Formula & System & Functional & Remark & Infrared intensity lost (per cell, as that of one line of the same height) [km/mol] \\
\hline
(101) surface of α-cristobalite SiO2 with 4.9 Q³ silanols/nm² & loss peak (mostly the O-H stretch of hydrogen-bonded OH bonded to Si; the higher in wavenumber of 2 such) in the infrared difference spectrum (after less before, reacting groups only, field normal to the surface, 20 cm-1 line width) of the step Hf-O-H* + AlMe3 → Hf-O-AlMe2* + CH4 (earlier: HfCl4 binds at O-H and loses Cl as HCl, then H2O replaces the grafted group's Cl with OH, releasing HCl (three times)), lateral cell size 1.6 nm² & r2SCAN+rVV10 & not checked against measurements; the product may have lower forms & 380 \\